Relaxed structures from a DFT study of these cases:
- B on Si's site with added H near the interface of pseudomorphic Si0.75Ge0.25 on Si(001)
- B on Si's site near the interface of pseudomorphic Si0.75Ge0.25 on Si(001)

They can include metastable forms and reference structures, such as a clean host or a free molecule. Learned potentials proposed many of the starting structures, and made any amorphous part.

A periodic cell (BGe30HSi209, charge -1, net moment 1 μB), relaxed in HSE06:
241
Lattice="12.174 0 0 0 12.174 0 0 0 32.9198" pbc="T T T"
Si 7.911 0.6 0.688
Si 11.56 1.856 0.694
Si 3.033 3.031 0.711
Si 6.676 4.289 0.69
Ge 10.339 5.475 0.717
Si 1.826 6.684 0.709
Si 5.465 7.928 0.707
Ge 9.117 9.136 0.716
Ge 0.626 10.308 0.692
Si 4.267 11.565 0.716
Ge 0.009 0.026 2.093
Si 3.655 1.215 2.084
Ge 7.306 2.445 2.087
Si 10.965 3.633 2.112
Si 2.401 4.849 2.062
Si 6.102 6.111 2.057
Si 9.748 7.31 2.126
Si 1.227 8.478 2.113
Si 4.853 9.739 2.092
Si 8.466 10.981 2.093
Ge 4.243 5.496 3.443
Si 7.907 6.711 3.444
Si 1.861 0.611 3.475
Si 5.464 1.795 3.469
Si 9.16 3.028 3.488
Si 0.599 4.278 3.468
Si 11.578 7.894 3.486
Si 3.035 9.136 3.474
Si 6.665 10.352 3.47
Ge 10.301 11.569 3.508
Si 3.604 7.318 4.849
Si 7.292 8.515 4.801
Si 10.97 9.708 4.841
Si 2.462 10.975 4.836
Si 6.082 0.002 4.851
Si 9.713 1.244 4.911
Ge 1.204 2.435 4.881
Ge 4.863 3.625 4.888
Ge 8.529 4.879 4.866
Si 0.002 6.079 4.871
Si 7.878 0.637 6.241
Si 1.82 6.685 6.243
Ge 5.473 7.879 6.216
Ge 9.133 9.075 6.221
Ge 0.615 10.37 6.241
Si 4.256 11.616 6.216
Si 11.528 1.827 6.288
Si 3.023 3.05 6.301
Si 6.702 4.251 6.278
Si 10.38 5.464 6.269
Si 3.649 1.226 7.637
Si 7.295 2.437 7.638
Si 2.424 4.879 7.643
Si 6.073 6.049 7.642
Si 9.723 7.244 7.644
Si 1.209 8.502 7.607
Ge 4.873 9.781 7.614
Ge 8.53 10.969 7.637
Si 12.166 0.031 7.665
Si 10.953 3.651 7.66
Si 1.827 0.634 9.012
Si 5.468 1.855 9
Si 9.117 3.028 9.014
Si 0.609 4.267 9.023
Si 4.257 5.44 9.011
Si 7.898 6.644 8.993
Ge 11.56 7.909 9.033
Ge 3.003 9.15 9.034
Si 6.698 10.336 9.025
Si 10.366 11.58 9.047
Ge 6.1 0.014 10.386
Si 9.707 1.212 10.395
Si 1.248 2.457 10.384
Si 4.861 3.643 10.41
Si 8.473 4.838 10.37
Si 0.039 6.069 10.425
Ge 3.655 7.264 10.435
Ge 7.297 8.482 10.414
Si 10.949 9.765 10.43
Si 2.378 11.003 10.41
Ge 10.308 5.516 11.749
Si 7.917 0.621 11.807
Ge 11.574 1.797 11.762
Si 3.037 3.055 11.792
Si 6.685 4.253 11.784
Si 1.83 6.649 11.845
Si 5.485 7.835 11.849
Si 9.131 9.163 11.793
Si 0.603 10.341 11.79
Ge 4.222 11.603 11.812
Si 1.243 8.52 13.142
Si 3.643 1.279 13.213
Si 7.258 2.436 13.168
Ge 10.948 3.671 13.194
Si 2.501 4.852 13.224
Si 6.063 6.016 13.237
Si 9.691 7.349 13.158
Ge 4.876 9.708 13.2
Si 8.517 10.972 13.164
Si 0.01 12.136 13.181
Si 1.834 0.573 14.528
Si 9.067 3.061 14.534
Si 0.653 4.245 14.536
H 7.606 4.211 14.477
Si 7.888 6.749 14.539
Ge 11.554 7.941 14.524
Si 10.345 11.557 14.521
Si 3.029 9.069 14.572
Si 6.711 10.406 14.566
Ge 5.405 2.042 14.692
Si 4.333 5.271 14.705
Si 6.063 0.053 15.912
Ge 9.733 1.221 15.937
Ge 1.303 2.433 15.943
B 4.862 3.696 15.94
Si 8.4 4.894 15.911
Ge 0.004 6.058 15.942
Si 3.671 7.227 15.898
Si 7.294 8.566 15.916
Si 10.941 9.775 15.929
Si 2.444 10.93 15.904
Si 3.282 3.129 17.146
Si 6.473 4.213 17.129
Si 7.868 0.606 17.31
Si 11.596 1.848 17.313
Si 10.293 5.458 17.298
Si 1.864 6.696 17.309
Si 5.468 7.915 17.267
Si 9.122 9.142 17.283
Si 0.609 10.364 17.273
Si 4.26 11.569 17.272
Si 0.004 0.008 18.649
Si 3.672 1.272 18.582
Si 7.255 2.487 18.587
Si 2.482 4.835 18.603
Si 6.074 6.052 18.585
Si 9.731 7.31 18.639
Si 1.219 8.533 18.634
Si 4.863 9.741 18.63
Si 10.947 3.658 18.658
Si 8.511 10.959 18.652
Si 1.85 0.643 19.966
Si 5.479 1.827 19.986
Si 9.093 3.051 19.972
Si 0.634 4.262 19.97
Si 4.265 5.49 19.99
Si 7.891 6.681 19.968
Si 11.565 7.919 19.991
Si 3.041 9.144 19.998
Si 6.684 10.343 20.002
Si 10.344 11.57 20
Si 9.719 1.229 21.343
Si 1.217 2.443 21.348
Si 4.869 3.657 21.348
Si 8.515 4.873 21.347
Si 0.013 6.086 21.338
Si 7.294 8.507 21.345
Si 2.441 10.984 21.34
Si 6.084 0.005 21.354
Si 3.65 7.311 21.354
Si 10.955 9.742 21.357
Si 7.909 0.608 22.716
Si 11.555 1.835 22.7
Si 3.042 3.053 22.711
Si 6.692 4.262 22.713
Si 10.352 5.479 22.698
Si 1.825 6.704 22.713
Si 5.473 7.915 22.718
Si 9.123 9.125 22.707
Si 0.612 10.365 22.705
Si 4.26 11.574 22.716
Si 12.166 0.011 24.068
Si 3.648 1.227 24.075
Si 7.302 2.436 24.075
Si 10.954 3.657 24.07
Si 2.432 4.876 24.075
Si 6.084 6.087 24.077
Si 9.741 7.302 24.067
Si 1.216 8.534 24.069
Si 4.867 9.745 24.075
Si 8.518 10.953 24.073
Si 1.819 0.618 25.433
Si 5.475 1.829 25.437
Si 9.129 3.045 25.435
Si 0.605 4.267 25.435
Si 4.258 5.481 25.437
Si 7.915 6.694 25.433
Si 11.563 7.92 25.431
Si 3.041 9.137 25.435
Si 6.692 10.35 25.437
Si 10.344 11.568 25.434
Si 6.082 0.002 26.799
Si 9.736 1.22 26.8
Si 1.214 2.442 26.8
Si 4.866 3.654 26.799
Si 8.517 4.868 26.799
Si 12.17 6.093 26.797
Si 3.648 7.309 26.795
Si 7.305 8.521 26.795
Si 10.954 9.743 26.798
Si 2.43 10.965 26.794
Si 7.907 0.611 28.161
Si 11.563 1.832 28.163
Si 3.042 3.048 28.162
Si 6.69 4.26 28.162
Si 10.343 5.478 28.159
Si 1.824 6.701 28.159
Si 5.477 7.912 28.154
Si 9.128 9.135 28.161
Si 0.608 10.352 28.158
Si 4.254 11.57 28.161
Si 0.002 0.004 29.521
Si 3.649 1.223 29.527
Si 7.295 2.433 29.527
Si 10.953 3.656 29.531
Si 2.433 4.876 29.521
Si 6.075 6.086 29.521
Si 9.73 7.303 29.518
Si 1.218 8.527 29.522
Si 4.869 9.737 29.514
Si 8.518 10.962 29.525
Si 1.825 0.61 30.889
Si 5.471 1.829 30.898
Si 9.121 3.041 30.888
Si 0.613 4.266 30.887
Si 4.253 5.482 30.894
Si 7.899 6.698 30.878
Si 11.56 7.909 30.872
Si 3.052 9.126 30.883
Si 6.687 10.351 30.883
Si 10.349 11.575 30.881
Si 8.49 4.868 32.235
Si 0.016 6.099 32.243
Si 7.27 8.517 32.239
Si 10.95 9.736 32.217
Si 2.472 10.961 32.238
Si 9.739 1.22 32.258
Si 1.216 2.438 32.252
Si 4.852 3.655 32.262
Si 3.646 7.306 32.265
Si 6.083 12.172 32.257

A periodic cell (BGe30HSi209, charge -2), relaxed in HSE06:
241
Lattice="12.174 0 0 0 12.174 0 0 0 32.9198" pbc="T T T"
Si 7.915 0.597 0.688
Si 11.564 1.853 0.694
Si 3.037 3.03 0.712
Si 6.679 4.287 0.69
Ge 10.343 5.472 0.717
Si 1.829 6.682 0.71
Si 5.468 7.925 0.707
Ge 9.12 9.133 0.715
Ge 0.63 10.306 0.692
Si 4.27 11.563 0.716
Ge 0.013 0.024 2.094
Si 3.66 1.213 2.085
Ge 7.31 2.442 2.088
Si 10.969 3.63 2.113
Si 2.406 4.848 2.065
Si 6.106 6.109 2.058
Si 9.751 7.308 2.127
Si 1.231 8.475 2.114
Si 4.856 9.737 2.093
Si 8.47 10.978 2.093
Ge 4.249 5.495 3.447
Si 7.911 6.709 3.446
Si 1.866 0.609 3.477
Si 5.469 1.793 3.47
Si 9.164 3.026 3.489
Si 0.603 4.275 3.47
Si 11.582 7.891 3.487
Si 3.039 9.134 3.476
Si 6.67 10.35 3.47
Ge 10.305 11.567 3.509
Si 7.295 8.513 4.803
Si 10.974 9.705 4.843
Si 2.466 10.973 4.838
Si 6.088 0 4.851
Si 9.717 1.242 4.912
Ge 1.21 2.433 4.883
Ge 4.87 3.623 4.891
Ge 8.534 4.877 4.868
Si 0.007 6.076 4.872
Si 3.611 7.319 4.854
Si 7.883 0.636 6.244
Si 1.825 6.682 6.244
Ge 5.48 7.881 6.225
Ge 9.136 9.075 6.223
Ge 0.618 10.367 6.244
Si 4.262 11.613 6.216
Si 11.534 1.825 6.289
Si 3.03 3.047 6.303
Si 6.708 4.249 6.282
Si 10.385 5.462 6.271
Si 3.658 1.221 7.638
Si 7.301 2.435 7.643
Si 2.431 4.877 7.645
Si 6.079 6.047 7.648
Si 9.725 7.242 7.644
Si 1.212 8.498 7.608
Ge 4.88 9.785 7.625
Ge 8.535 10.969 7.641
Si 12.17 0.031 7.668
Si 10.959 3.648 7.661
Si 1.836 0.628 9.01
Si 5.474 1.852 9.006
Si 9.125 3.028 9.02
Si 0.617 4.263 9.023
Si 4.263 5.437 9.017
Si 7.904 6.642 8.999
Ge 11.562 7.908 9.032
Ge 3.007 9.144 9.036
Si 6.707 10.345 9.038
Si 10.37 11.582 9.052
Ge 6.114 0.024 10.409
Si 9.714 1.215 10.406
Si 1.263 2.45 10.38
Si 4.864 3.638 10.415
Si 8.483 4.838 10.379
Si 0.04 6.067 10.421
Ge 3.658 7.261 10.442
Ge 7.305 8.485 10.419
Si 10.954 9.766 10.43
Si 2.385 10.997 10.411
Si 7.927 0.649 11.84
Ge 11.594 1.793 11.76
Si 3.038 3.056 11.797
Si 6.688 4.256 11.782
Ge 10.321 5.509 11.757
Si 1.827 6.641 11.842
Si 9.14 9.166 11.796
Si 0.609 10.337 11.793
Ge 4.225 11.593 11.816
Si 5.493 7.833 11.851
Si 1.247 8.513 13.142
Si 3.643 1.271 13.209
Si 7.266 2.465 13.197
Ge 10.962 3.653 13.194
Si 2.518 4.861 13.225
Si 6.064 6.013 13.231
Si 9.685 7.344 13.157
Ge 4.883 9.702 13.211
Si 8.521 10.973 13.173
Si 0.013 12.13 13.185
Si 1.835 0.573 14.531
Si 9.095 3.069 14.543
Si 0.667 4.243 14.524
Si 7.896 6.695 14.542
Ge 11.554 7.933 14.52
Si 10.35 11.555 14.535
Si 3.028 9.064 14.578
Si 6.724 10.387 14.582
Ge 5.399 2.019 14.694
Si 4.359 5.283 14.723
Si 6.077 0.043 15.922
Ge 9.715 1.222 15.928
Ge 1.295 2.432 15.946
B 4.812 3.652 15.906
Si 8.489 4.87 15.9
Ge 0.011 6.05 15.937
Si 3.673 7.226 15.908
Si 7.298 8.524 15.911
Si 10.945 9.764 15.931
Si 2.448 10.93 15.906
H 6.08 5.893 16.015
Si 6.399 4.488 16.921
Si 3.275 3.117 17.145
Si 7.859 0.64 17.334
Si 11.582 1.84 17.304
Si 10.302 5.439 17.289
Si 1.863 6.699 17.307
Si 5.47 7.908 17.27
Si 9.118 9.133 17.277
Si 0.612 10.36 17.274
Si 4.261 11.578 17.276
Si 7.221 2.587 18.507
Si 0.004 0.006 18.645
Si 3.681 1.276 18.59
Si 2.486 4.835 18.601
Si 6.061 6.082 18.628
Si 9.727 7.294 18.63
Si 1.22 8.529 18.638
Si 4.865 9.746 18.62
Si 8.507 10.963 18.636
Si 10.938 3.644 18.665
Si 9.06 3.03 19.947
Si 1.854 0.638 19.963
Si 5.516 1.837 19.959
Si 0.635 4.254 19.965
Si 4.261 5.483 20.009
Si 7.895 6.677 19.985
Si 11.56 7.91 19.985
Si 3.047 9.143 19.995
Si 6.685 10.348 19.997
Si 10.339 11.567 19.993
Si 6.084 0.015 21.342
Si 9.718 1.233 21.332
Si 1.219 2.438 21.347
Si 4.873 3.639 21.343
Si 8.522 4.855 21.34
Si 0.014 6.079 21.335
Si 7.298 8.513 21.343
Si 10.951 9.738 21.349
Si 2.441 10.979 21.339
Si 3.645 7.31 21.357
Si 7.91 0.606 22.708
Si 11.555 1.829 22.695
Si 3.046 3.044 22.708
Si 6.694 4.258 22.707
Si 10.353 5.47 22.694
Si 1.821 6.702 22.714
Si 5.475 7.913 22.713
Si 9.123 9.127 22.708
Si 0.61 10.359 22.7
Si 4.265 11.572 22.709
Si 12.167 0.007 24.065
Si 3.649 1.219 24.073
Si 7.304 2.433 24.071
Si 10.958 3.651 24.067
Si 2.434 4.87 24.07
Si 6.086 6.084 24.071
Si 9.742 7.297 24.062
Si 1.213 8.531 24.069
Si 4.868 9.742 24.071
Si 8.519 10.956 24.071
Si 1.821 0.611 25.431
Si 5.477 1.825 25.433
Si 9.13 3.042 25.431
Si 0.608 4.262 25.432
Si 4.26 5.478 25.433
Si 7.916 6.691 25.429
Si 11.561 7.916 25.431
Si 3.041 9.133 25.432
Si 6.693 10.347 25.434
Si 10.345 11.566 25.433
Si 6.084 -0.001 26.797
Si 9.738 1.218 26.799
Si 1.216 2.437 26.797
Si 4.868 3.651 26.795
Si 8.52 4.865 26.796
Si 12.172 6.089 26.795
Si 3.65 7.305 26.792
Si 7.307 8.519 26.792
Si 10.954 9.74 26.797
Si 2.432 10.96 26.794
Si 7.909 0.608 28.159
Si 11.566 1.829 28.162
Si 3.045 3.044 28.159
Si 6.692 4.257 28.16
Si 10.345 5.475 28.158
Si 1.826 6.697 28.157
Si 5.479 7.909 28.151
Si 9.128 9.132 28.16
Si 0.609 10.348 28.157
Si 4.257 11.566 28.16
Si 0.004 0 29.52
Si 3.651 1.22 29.526
Si 7.298 2.431 29.526
Si 10.956 3.653 29.53
Si 2.436 4.872 29.52
Si 6.078 6.083 29.519
Si 9.733 7.3 29.517
Si 1.22 8.524 29.521
Si 4.872 9.734 29.512
Si 8.52 10.959 29.524
Si 1.828 0.608 30.889
Si 5.473 1.826 30.897
Si 9.124 3.038 30.887
Si 0.616 4.263 30.886
Si 4.255 5.479 30.893
Si 7.901 6.695 30.877
Si 11.563 7.906 30.872
Si 3.054 9.123 30.882
Si 6.69 10.349 30.882
Si 10.351 11.572 30.88
Si 8.493 4.865 32.235
Si 0.019 6.096 32.243
Si 7.273 8.514 32.239
Si 10.953 9.733 32.217
Si 2.475 10.958 32.237
Si 9.743 1.217 32.257
Si 1.219 2.436 32.252
Si 4.855 3.652 32.262
Si 3.649 7.303 32.264
Si 6.086 12.169 32.256
